RPBE//rev-vdW-DF2 run on elementary step H2O* + F* ⟶ HF* + OH* on F-precovered Rh(111) at 11.9 F per nm², cell cross-section 1.01 nm^2 (remark: not checked against measurements; an adsorbed state may be short-lived) finished: energy of reaction with all species adsorbed separately = -0.60 eV